Calculated properties

We ran HSE06 on a (10-14)-oriented rhombohedral silver bismuth diselenide surface (R-3m) (outermost layer AgBiSe2, subsurface AgBiSe2, from the bulk band edges) and found that its EA is 4.0 eV.
We ran r2SCAN with HSE06 band edges on Fe on Zn's site in CuZn2GaS4 (I-42m) (remark: further charges may be stable) and found that its unpaired electron count at charge +1 is 5, its unpaired electron count at charge 0 is 4 and its unpaired electron count at charge -1 is 3.
We ran r2SCAN with HSE06 band edges on a substitutional Cl impurity at the O site in MgHf2O5 (Cmcm) (Wyckoff position 4c at (0, 0.77, 0.25), growth conditions giving the defect its lowest formation energy) (remark: further charges may be stable) and found that its defect formation energy with EF halfway between the VBM and CBM is -0.11 eV.
When a substitutional C impurity at the As site in zinc diarsenide (P4_32_12) (Wyckoff position 8b at (0.0, 0.98, 0.87), most favourable chemical potential limit for the defect) is calculated with r2SCAN with HSE06 band edges, the defect formation energy with EF halfway between the VBM and CBM is 2.49 eV.
We ran r2SCAN+U on the (110) surface of MnCrO4 (Cmcm) (ending in O over Cr and 2 O) and found that its computed Eg,surf is 0.23 eV.
When a substitutional Br impurity at the Se site in Ra2SrSe3 (P-3m1) (Wyckoff position 1b at (0, 0, 0.5), most favourable chemical potential limit for the defect) is calculated with r2SCAN+rVV10 with HSE06 band edges, the defect formation energy with EF halfway between the VBM and CBM is -1.28 eV.
When a (100)-oriented FeCo2Ge2 surface (Pmma) (outermost layer a half layer of CoGe2, subsurface FeCo) is calculated with r2SCAN, the directionally averaged tensile surface stress is 0.5 N/m.
We ran r2SCAN with HSE06 band edges on Pr on In's site in Cu2InGaS4 (I-4) (in the growth that favours it most) and found that its defect formation energy with EF halfway between the VBM and CBM is 1.26 eV.
When a (101)-oriented BaNiCuAs2 surface (I-4m2) (outermost layer As, subsurface Cu) is calculated with r2SCAN, the work function is 4.3 eV.
We ran r2SCAN with HSE06 band edges on H in an interstitial position in CaMgB14 (Imma) (in the growth limit that most favours this defect) and found that its defect formation energy with EF halfway between the VBM and CBM is 0.58 eV.
When Sm on Ca's site in CaYCuTeSe2 (Cmcm) (in the growth that favours it most) is calculated with r2SCAN+rVV10 with HSE06 band edges, the formation energy (charge +1, Fermi level at VBM) is -0.33 eV and the formation energy (charge 0, Fermi level at VBM) is 1.09 eV.
We ran r2SCAN with HSE06 band edges on Cu in an interstitial position in moganite (silicon(IV) oxide) (C2/c) (in the growth limit that most favours this defect) (remark: further charges may be stable) and found that its formation energy (charge +2, Fermi level at VBM) is -3.03 eV, its formation energy (charge +1, Fermi level at VBM) is -1.56 eV, its formation energy (charge 0, Fermi level at VBM) is 4.69 eV and its formation energy (charge -1, Fermi level at VBM) is 10.85 eV.
When Ge3Se4 (C2/m) is calculated with r2SCAN, the volume is 23 Å³/atom.
When a Cd antisite on the Te site in Mg2CdTe3 (Cc) (Wyckoff position 4a (0.37, 0.09, 0.12)) is calculated with r2SCAN+rVV10 with HSE06 band edges, the zero-phonon line for electron capture in charge state +1 is 1.46 eV, the E_rel (e⁻ capture at q = +1) is 0.97 eV, the average phonon energy for electron capture in charge state +1 is 11 meV, the lower bound on the Huang–Rhys factor S for electron capture in charge state +1 is 92.2 and the classical electron capture barrier for charge state +1 is 0.06 eV.
We ran r2SCAN on the (001) surface of NpAu2Si2 (I4/mmm) (ending in half a plane of Au over Si) and found that its directionally averaged tensile surface stress is 0.2 N/m.
When a substitutional La impurity at the Ba site in ordered LiBaSb0.5As0.5 (P-6m2) (in the growth limit that most favours this defect) is calculated with r2SCAN+rVV10 with HSE06 band edges (remark: further charges may be stable), the formation energy (charge +1, Fermi level at VBM) is -0.58 eV and the formation energy (charge -1, Fermi level at VBM) is 2.31 eV.